Q: What does GGA-PBEsol give for the V(Pt)× defect in Pd2PtTe6 [P-3m1] (simulation box of 36 atoms)?
A: The D(E) averaged from about 0.4 eV below to about 0.4 eV above EF is 0.453 states/eV per atom.

Q: What does r²SCAN give for Cu2CoZr [I4/mmm]?
A: The compression modulus is 163 GPa.

Q: What does DSH give for MgLa2TiO6 [C2/m]?
A: The computed widest gap in the density of states around EF is 6.295 eV and the computed HOMO-LUMO energy gap ΔEHL is 6.295 eV.

Task: estimate the GGA-PBEsol result for Fe2Si (diiron silicide) [P-3m1].
Answer: D(E) averaged from about 0.4 eV below to about 0.4 eV above EF 0.672 states/eV per atom, electron spin polarization in an energy window around EF 22.74 % and highest spin magnetic moment among all atomic sites 2.553 μ_B

Q: What does vdW-DF-cx give for the V(Sn)× defect in Sn2Zn [Fm-3m] (Sn-rich limit, 24-atom supercell) (remark: doubtful: it includes the strain energy of another functional's geometry)?
A: The defect formation energy is 1.0 eV.

Q: What does r²SCAN give for the V(Zr)× defect (site 4 of 4) in Sn5Ni5Zr4Sc [R3m] (simulation box of 45 atoms)?
A: The D(E) averaged from about 0.4 eV below to about 0.4 eV above EF is 0.553 states/eV per atom.

Task: estimate the HSE result for the Al(Sn) defect (next to 6 Pd and 3 Pt) in SnPtPd [P-62m] (1 out of 9) (remark: doubtful: it includes the strain energy of another functional's geometry).
Answer: ΔE_sub -0.8 eV

Task: estimate the LDA result for the Ba4PBiO (100) surface [I4mm] (5.1 Å thick layer) (remark: doubtful: it includes the strain energy of another functional's geometry).
Answer: E_surf 0.6 J/m2

Task: estimate the r2SCAN+D3(BJ) result for the Re(In) defect (site 1 of 2) in ε-indium monoselenide (Re doping level: 6.25%) (remark: doubtful).
Answer: net μ_spin per cell 0.000 μ_B and highest spin magnetic moment among all atomic sites 0.000 μ_B

Task: estimate the HSE result for Al2Ag2La [I4/mmm].
Answer: D(E) averaged from about 0.4 eV below to about 0.4 eV above EF 0.479 states/eV per atom

Task: estimate the GGA-PBEsol result for the SnTiS4 (110) surface [Imma] (10.0 Å thick layer).
Answer: electron affinity 5.4 eV

Q: What does HSE give for CuTiZr [P4/nmm]?
A: The D(E) averaged from about 0.2 eV below to about 0.2 eV above EF is 0.446 states/eV per atom.